1. Si₇C (Amm2), -3% biaxial strain in the (010) plane: DFT (PBEsol) V/N 16.6 Å³/atom
2. MoGeSi (I4mm): DFT (PBEsol) compression modulus 198 GPa
3. Sn3Si2C (Cm): hybrid DFT (HSE06) density of states within about 0.4 eV of the Fermi energy 0.054 states/eV per atom
4. ruthenium aluminum silicide Ru₂AlSi (Fm3̄m): DFT (LDA) calculated E_gap 0.00 eV